Formula & Space group & System & Functional & Remark & Result \\
\hline
wurtzite BeO & P6$_{3}$mc, No. 186 & diffusion of interstitial Ar, path: the lowest for long-range travel, charge 0 & DFT-HSE06 & a rival form or path lies close; not checked against measurements & migration volume ΔV$_{m}$ = ∂E$_{m}$/∂P -0.7 Å3; ∂E$_{m}$/∂ε$_{biax}$ in the (001) plane, tensile strain positive -278 meV/%; min. dE_m/dε over orientations (uniaxial stress ∥ [100], tensile ε > 0) -159 meV/%; max. dE_m/dε over orientations (uniaxial stress ∥ [100], tensile ε > 0) 5 meV/% \\
zinc blende GaAs & F$\bar{4}$3m, No. 216 & vacancy-assisted diffusion of substitutional Fe on Ga sites, path: the lowest for long-range travel, charge -3 & DFT-HSE06 & the same calculation in r2SCAN missed its lab check & migration volume ΔV$_{m}$ = ∂E$_{m}$/∂P -1.8 Å3; strain derivative of the migration barrier for biaxial strain in the (001) plane (tensile positive), minimum over orientations -25 meV/%; strain derivative of the migration barrier for biaxial strain in the (001) plane (tensile positive), maximum over orientations 75 meV/%; min. dE_m/dε over orientations (uniaxial stress ∥ [110], tensile ε > 0) -31 meV/%; max. dE_m/dε over orientations (uniaxial stress ∥ [110], tensile ε > 0) 54 meV/% \\
bixbyite In$_{2}$O$_{3}$ & Ia$\bar{3}$, No. 206 & vacancy-assisted diffusion of substitutional Sc on In sites, path: the lowest for long-range travel, charge -3 & DFT-r2SCAN & a rival form or path lies close; not checked against measurements & migration volume ΔV$_{m}$ = ∂E$_{m}$/∂P 1.9 Å3; strain derivative of the migration barrier for biaxial strain in the (001) plane (tensile positive), minimum over orientations -117 meV/%; strain derivative of the migration barrier for biaxial strain in the (001) plane (tensile positive), maximum over orientations 117 meV/%; min. dE_m/dε over orientations (uniaxial stress ∥ [110], tensile ε > 0) -42 meV/%; max. dE_m/dε over orientations (uniaxial stress ∥ [110], tensile ε > 0) 66 meV/% \\
cubic Sc$_{2}$O$_{3}$ & - & diffusion of interstitial Mn, path: the lowest for long-range travel, charge +3 & DFT-r2SCAN & a rival form or path lies close; not checked against measurements & migration volume ΔV$_{m}$ = ∂E$_{m}$/∂P 5.3 Å3 \\